DFT results

Crystal & Symmetry & Case & experimental value & Theory & Remark & Result \\
\hline
LaPtSb & P-6m2 & - & - & DFT-PBEsol & without LO-TO splitting & highest optical phonon frequency at Γ 190 cm-1 \\
ScGe2SbSe5 & P3m1 & - & - & DFT (LDA) & - & mean atomic volume 23 Å^3/atom \\
GeSiO4 & Cc & +2% biaxial strain in the (100) plane, other dimensions held & - & BLYP & doubtful & direction-averaged hole mass m$_h$ (harmonic mean) 7.877 m₀ \\
RbAg$_2$I$_3$ & Cmcm & - & - & PBE+rVV10L & - & calculated VBM–CBM gap 2.1 eV \\
As$_2$SiMoO$_8$ & Pm & - & - & rev-vdW-DF2 & doubtful & direction-averaged hole mass m$_h$ (harmonic mean) 2.467 m₀ \\
MnP-type NiSi & Pnma & at 2.5 GPa & - & DFT-PBEsol & - & DOS near E$_F$ (about ±0.2 eV) 0.250 states/eV per atom \\
CoPd & P3m1 & +2.4% uniaxial strain along [0001] & unstrained CoPd (phase not stated): ordered moment = 2 μB (for Co, neutron diffraction) & DFT-PBE & - & DOS near E$_F$ (about ±0.2 eV) 1.062 states/eV per atom; spin polarization near E$_F$ -67.88 %; largest atomic spin magnetic moment 2.046 μ_B; E(ε) − E(0) 5.588 meV/atom; uniaxial normal stress (compression negative) 5.497 GPa \\
ordered Si$_{0.5}$Ge$_{0.125}$Sn$_{0.375}$ & Cm & +1.2% biaxial strain in the (001) plane & - & PET-OMat-S (machine-learned potential) & - & mean atomic volume 27 Å^3/atom \\